Computed values

With ωB97X-D3(BJ), we obtain for the TS of the protolysis BBr3(g) + (CH3)2NNH2(g) → BBr2NHN(CH3)2(g) + HBr(g) (singlet pathway) an abs(ν_imag) of 410 cm-1 and a Hirshfeld group charge Q of the atoms originating from the first reactant of -0.32 e. With ωB97X-D3(BJ), we obtain for the transition state of the gas-phase protolysis Rh(EtCp)(CO)2 + HCOOH → Rh(HCOO)(CO)2 + EtCpH (singlet path; EtCpH: 1-ethylcyclopentadiene) an abs(ν_imag) of 1471 cm-1 and a Hirshfeld group charge Q of the atoms originating from the first reactant of 0.08 e. Calculations on the second transition state in the aqueous cleavage of the Si-O bond of SiH3-OH by HF (3 further explicit waters, etchant at 1 mol/L, associative path; at this point: 2 H transfers) with B3LYP-D4/C-PCM yield a magnitude of the unstable-mode frequency of 356 cm-1. Calculations on the TS of the ligand exchange Ga(CH3)3(g) + BBr3(g) → Ga(CH3)2Br(g) + BBr2CH3(g) (singlet pathway) with ωB97X-D3(BJ) yield an abs(ν_imag) of 305 cm-1 and a Hirshfeld group charge Q of the atoms originating from the first reactant of -0.05 e. Calculations on the transition state of the gas-phase oxidative addition MoHCp(CO)2 + CH3CH2I → MoH(C2H5)CpI(CO)2 (singlet pathway) with ωB97X-D3(BJ) yield an abs(ν_imag) of 435 cm-1 and a Hirshfeld group charge Q of the atoms originating from the first reactant of -0.05 e. Calculations on the transition state of the gas-phase protolysis Al(CH3CH(CH3)O)(CH3O)(CH3) + CH3OH → Al(CH3CH(CH3)O)(CH3O)2 + CH4 (singlet pathway) with ωB97X-D3(BJ) yield an abs(ν_imag) of 1286 cm-1, a r_Al–H (extra reactant–reactant bond) of 1.79 angstrom, an Al-H Mayer bond order (extra bond between the reactants) of 0.15 and a Hirshfeld group charge Q of the atoms originating from the first reactant of -0.05 e. With ωB97X-D3(BJ), we obtain for the transition state of the gas-phase oxidative addition Rh(EtCp) + CH3OH → RhH(CH3O)(EtCp) (triplet path) an abs(ν_imag) of 1180 cm-1, a Hirshfeld group charge Q of the atoms originating from the first reactant of 0.15 e and an excess of spin-up over spin-down electrons on the first reactant's atoms of 1.72. Calculations on the activated complex in the gas-phase protolytic reaction RhCl3 + HN(CH3)2 → Rh(N(CH3)2)Cl2 + HCl (on the triplet surface) with ωB97X-D3(BJ) yield an abs(ν_imag) of 248 cm-1, a Hirshfeld group charge Q of the atoms originating from the first reactant of -0.15 e and an excess of spin-up over spin-down electrons on the first reactant's atoms of 1.97. Calculations on the transition state of the gas-phase abstraction SnCl2 + SiCl3 → SnCl + SiCl4 (doublet path) with ωB97X-D3(BJ) yield an abs(ν_imag) of 28 cm-1, a r_Sn–Si (extra reactant–reactant bond) of 2.75 angstrom, a Sn-Si Mayer bond order (extra bond between the reactants) of 0.52, a Hirshfeld group charge Q of the atoms originating from the first reactant of 0.04 e and an excess of spin-up over spin-down electrons on the first reactant's atoms of 0.59. Calculations on the first transition state in the aqueous cleavage of the Zn-O bond of Zn(OH)(H2O)2-OSn(OH)3 (a cluster model of an oxide of In, Ga, Zn or Sn, such as IGZO or ITO) by oxalic acid (3 further explicit waters, etchant at 1 mol/L, a path on which the metal first binds the new group; at this point: Zn-O forms) with B3LYP-D4/C-PCM yield a magnitude of the unstable-mode frequency of 66 cm-1, a zinc–oxygen separation along the forming bond of 2.541 angstrom and an angle between the forming bond and the leaving-group bond of 84 deg. With ωB97X-D3(BJ), we obtain for the TS of the ligand exchange SiH2ClCH3(g) + SiH4(g) → SiH3Cl(g) + SiH3CH3(g) (singlet pathway) an abs(ν_imag) of 371 cm-1, a Si···Si separation in the additional bonding interaction between the two reactants of 2.60 angstrom, a Mayer bond order of the additional Si–Si bond between the two reactants of 0.35 and a Hirshfeld group charge Q of the atoms originating from the first reactant of 0.02 e. Calculations on the TS of the ligand exchange MoO2F2(g) + TiCl4(g) → MoO2ClF(g) + TiCl3F(g) (elementary reaction 2 of 2 in the spin-singlet route) with ωB97X-D3(BJ) yield an abs(ν_imag) of 20 cm-1 and a Hirshfeld group charge Q of the atoms originating from the first reactant of -0.05 e.